At the WC level, wurtzite GaAs (P6_3mc, No. 186) (remark: doubtful: it includes the strain energy of another functional's geometry) shows an energy relative to the NiAs-type phase of -263.6 meV atom⁻¹.

At the DFT (PBE) level, MoN (I4/mmm) (remark: doubtful: it includes the strain energy of another functional's geometry) shows an energy relative to the NiAs-type phase of 249.6 meV atom⁻¹.

According to AM05, TcN (Pm-3m, No. 221) (remark: doubtful: it includes the strain energy of another functional's geometry) has an energy relative to the NiAs-type phase of -97.91 meV atom⁻¹.

At the PET-OMAD-S (machine-learned potential) level, ScTe (P6_3/mmc, No. 194) (P63/mmc starting geometry) shows an energy relative to the NiAs-type phase of 2.150 meV atom⁻¹.